Simulation summary

TiSiC2 in P-4m2; PBE; Debye temperature from elastic wave velocities: 616.8 K
Si6Ge5Sn in Cm; PET-OMAD-S (machine-learned potential); Debye temperature from elastic wave velocities: 369.4 K
ordered Ge1.5Si1.5N4 in R3; PBEsol; Debye temperature from elastic wave velocities: 769.2 K
yttrium diboride in P6/mmm, in the unit cell of ScB2; PBEsol; Debye temperature from elastic wave velocities: 910.6 K
aluminum phosphide in R-3m; PBE; Debye temperature from elastic wave velocities: 523.8 K; vs experimental value: AlP (F-43m): Debye temperature = 687 K (300 K)
HfSn2GeO8 in Pm; r2SCAN+rVV10; Debye temperature from elastic wave velocities: 380.1 K
AlGa2P3 in I-4m2; PBEsol; Debye temperature from elastic wave velocities: 458.0 K
InGaAlP3 in Imm2; GFN1-xTB (tight binding); Debye temperature from elastic wave velocities: 353.2 K
HfZrCN in P3m1; PBEsol; Debye temperature from elastic wave velocities: 568.3 K
Al4PAs3 in Pmm2, on the lattice of Ga4PAs3; PBEsol; Debye temperature from elastic wave velocities: 409.5 K
Li2PtO2 in Immm; PBEsol; Debye temperature from elastic wave velocities: 373.0 K
ordered Ge0.125Si0.875 in Pm, in the unit cell of PbSi7; PBEsol; Debye temperature from elastic wave velocities: 549.9 K
B2 FeRh in Pm-3m; PBEsol; Debye temperature from elastic wave velocities: 414.6 K
HfTaB2 in P4/mmm, in the unit cell of HfTaC2; r²SCAN; Debye temperature from elastic wave velocities: 519.4 K
ordered BeCdSe0.5Te1.5 in R3m; PBE; Debye temperature from elastic wave velocities: 223.3 K
hcp palladium; MEAM (force field); Debye temperature from elastic wave velocities: 287.5 K; vs experimental value: Pd (fcc, Fm-3m): Debye temperature = 270 K